Within SevenNet-l3i5 (machine-learned potential), monoclinic HfZrCoNi$_3$Si$_4$ (P2, #3) is found to have a modulus of rigidity (Hill average) of 55.91 GPa, an E$_{VRH}$ of 152.9 GPa, a Γ-point frequency of the computational cell's topmost phonon branch of 485.9 cm^-1, an alloy formation enthalpy from the C222 parent compounds Hf$_2$CoNi$_3$Si$_4$ and Zr$_2$CoNi$_3$Si$_4$ of -0.613 meV atom⁻¹, a VRH Poisson's ratio of 0.367 and a v$_L$ (polycrystal) of 5.966 km s⁻¹. orthorhombic HfSnGeSiO$_8$ (Pmmm, #47) was studied in MACE-MPA-0 (machine-learned potential), where its modulus of rigidity (Hill average) equals 105.4 GPa, its E$_{VRH}$ equals 268.5 GPa, its Γ-point frequency of the computational cell's topmost phonon branch equals 871.6 cm^-1, its VRH Poisson's ratio equals 0.274, its v$_L$ (polycrystal) equals 7.113 km s⁻¹ and its transverse elastic wave velocity in the polycrystal equals 3.971 km s⁻¹. Within PET-OMat-S (machine-learned potential), K3Zn2HgSb3 (R32) is found to have a modulus of rigidity (Hill average) of 14.06 GPa, an E$_{VRH}$ of 34.97 GPa, a Γ-point frequency of the computational cell's topmost phonon branch of 192.2 cm^-1, an alloy formation enthalpy from the P$\bar{6}$m2 parent compounds KHgSb and KZnSb of 3.550 meV atom⁻¹, a VRH Poisson's ratio of 0.244 and a v$_L$ (polycrystal) of 3.070 km s⁻¹. Within DFT (PBEsol), trigonal AlGa$_5$N$_6$ (P31m, #157) is found to have a modulus of rigidity (Hill average) of 108.8 GPa, an E$_{VRH}$ of 274.3 GPa, an alloy formation enthalpy from the P63mc parent compounds AlN and GaN of 1.960 meV atom⁻¹, a VRH Poisson's ratio of 0.261, a Vickers hardness H$_V$ from an empirical formula of 16.43 GPa and a v$_L$ (polycrystal) of 7.699 km s⁻¹. rhombohedral YGaAl$_2$O$_6$ (R3, #146) was studied in MACE-MPA-0 (machine-learned potential), where its modulus of rigidity (Hill average) equals 80.66 GPa, its E$_{VRH}$ equals 209.5 GPa, its Γ-point frequency of the computational cell's topmost phonon branch equals 699.2 cm^-1, its alloy formation enthalpy from the R32 parent compounds GaAlO$_3$ and YAlO$_3$ equals -3.347 meV atom⁻¹, its VRH Poisson's ratio equals 0.298 and its v$_L$ (polycrystal) equals 7.520 km s⁻¹. Within PET-OMat-S (machine-learned potential), monoclinic Ti$_2$SiGe (C2/m, #12) is found to have a modulus of rigidity (Hill average) of 43.73 GPa and an E$_{VRH}$ of 117.1 GPa. trigonal CoCu (P$\bar{3}$m1, #164) was studied in MACE-MPA-0 (machine-learned potential), where its modulus of rigidity (Hill average) equals 63.03 GPa, its E$_{VRH}$ equals 167.0 GPa, its C11 equals 261.7 GPa, its C12 equals 136.2 GPa, its C13 equals 87.25 GPa and its C33 equals 284.8 GPa. hexagonal FePd (P6$_3$/mmc, #194) was studied in MEAM (force field), where its modulus of rigidity (Hill average) equals 48.43 GPa, its E$_{VRH}$ equals 132.9 GPa, its C11 equals 286.0 GPa, its C12 equals 160.9 GPa, its C13 equals 124.6 GPa and its C33 equals 206.4 GPa. Within SevenNet-l3i5 (machine-learned potential), orthorhombic Co$_2$Ni$_2$Cu$_3$Pd (Pmm2, #25) is found to have a modulus of rigidity (Hill average) of 64.47 GPa, an E$_{VRH}$ of 174.4 GPa, a Γ-point frequency of the computational cell's topmost phonon branch of 273.8 cm^-1, a VRH Poisson's ratio of 0.352, a v$_L$ (polycrystal) of 5.494 km s⁻¹ and a transverse elastic wave velocity in the polycrystal of 2.624 km s⁻¹. tetragonal B$_8$AsP$_3$Sb$_4$ (I$\bar{4}$m2, #119) was studied in MACE-MPA-0 (machine-learned potential), where its modulus of rigidity (Hill average) equals 48.85 GPa, its E$_{VRH}$ equals 130.4 GPa, its Γ-point frequency of the computational cell's topmost phonon branch equals 506.6 cm^-1, its alloy formation enthalpy from the P$\bar{4}$m2 parent compounds B$_2$AsSb and B$_2$PSb equals -2.518 meV atom⁻¹, its VRH Poisson's ratio equals 0.335 and its Vickers hardness H$_V$ from an empirical formula equals 7.376 GPa. tetragonal Ag$_2$AlF$_5$ (P4/mmm, #123) was studied in DFT (PBE) (remark: doubtful: the cell is unstable against strain in DFT), where its modulus of rigidity (Hill average) equals 11.71 GPa, its E$_{VRH}$ equals 32.36 GPa, its C11 equals 76.32 GPa, its C12 equals 9.26 GPa, its C13 equals 31.44 GPa and its C33 equals 146.2 GPa. Cs4NaLiSb2Cl12 (I4/mmm) was studied in MACE-MPA-0 (machine-learned potential), where its modulus of rigidity (Hill average) equals 9.54 GPa, its E$_{VRH}$ equals 23.72 GPa, its Γ-point frequency of the computational cell's topmost phonon branch equals 283.8 cm^-1 and its alloy formation enthalpy from the P4/mmm parent compounds Cs$_2$LiSbCl$_6$ and Cs$_2$NaSbCl$_6$ equals -3.977 meV atom⁻¹.